{"formula": "Ca2ThNpN4", "sg": "P2/m", "xc": "r²SCAN", "effective mass of electrons [m_0]": 0.53}